First-principles data

the reaction MoH2Cp2* → MoH2(cyclo[CCHCHCHCH])(Cp)* + H* on Mo(110) precovered with 1.7 (Cp) per nm² (1.75 nm² surface supercell) was studied in harmonic transition-state theory on rev-vdW-DF2 (remark: this method missed its lab check on clean surfaces' barriers; an adsorbate's ring lies on the surface, and has nearly left its metal; may be too fast, as any rise to the separated fragments isn't counted), where its log10 of the rate constant of the forward reaction in s⁻¹ at 200 °C equals 4.2, its log10 of the rate constant of the forward reaction in s⁻¹ at 300 °C equals 5.8 and its log10 of the rate constant of the forward reaction in s⁻¹ at 400 °C equals 6.9.

A Ni atom occupying a Zn lattice site in wurtzite ZnO (spin magnetic moments of 3 and 2 μB in charge states +1 and 0, respectively) was studied in DD-r²SCAN + one-dimensional multiphonon theory with HSE06 coupling (remark: from an extrapolated curve; other routes probably dominate; such values missed their lab check badly, and real capture can be far faster), where its electron capture cross section by direct multiphonon emission at 300 K for the defect in charge state +1 equals 7.4e-20 cm².

The O atom (of those within 4 Å) whose 1s level changes most at an O vacancy (charge 0) in a-Ga-Zn-O (cation ratio Ga:Zn = 1:1) was studied in r²SCAN with a full core hole (remark: such values missed their lab check; a learned potential made the glass; some sites include a lasting rearrangement of the glass), where its 1σ spread of the O K-edge absorption centroid over 32 sites equals 0.19 eV, its mean O K-edge absorption centroid energy of the 10 O atoms bonded to 2 Ga and 1 Zn (window 528–548 eV, broadening 1 eV, energy scale calibrated to the measured peak of ZnO) equals 538.66 eV, its mean O K-edge absorption centroid energy of the 6 O atoms bonded to 2 Ga and 2 Zn (window 528–548 eV, broadening 1 eV, energy scale calibrated to the measured peak of ZnO) equals 538.84 eV, its site-averaged O K-edge XANES centroid for O coordinated by 3 Ga (4 sites, range 528–548 eV, broadening 1 eV, aligned to the experimental ZnO peak) equals 538.79 eV, its mean O K-edge absorption centroid energy of the 6 O atoms bonded to 1 Ga and 2 Zn (window 528–548 eV, broadening 1 eV, energy scale calibrated to the measured peak of ZnO) equals 538.72 eV and its mean O K-edge absorption centroid energy of the 5 O atoms bonded to 1 Ga and 3 Zn (window 528–548 eV, broadening 1 eV, energy scale calibrated to the measured peak of ZnO) equals 538.61 eV.

Er-substituted polar orthorhombic ZrO₂ with Er on 6.25% of cation sites and 1.56% of the O sites vacant to compensate it ((111) film, ε_xx = ε_yy = 0%, single SQS cell (Zr₃₀Er₂O₆₃), lowest unconstrained switching pathway found, 32 f.u. switched) was studied in DFT-LDA (remark: not checked against measurements), where its switching barrier E_b equals 23.8 meV per formula unit.